DFT results

With DFT (r2SCAN), we obtain for TaAl<sub>3</sub>LaSr<sub>3</sub>O<sub>12</sub> (space group Cmmm, no. 65) a states at Fermi level with spin-orbit coupling of 0.27 per eV per atom.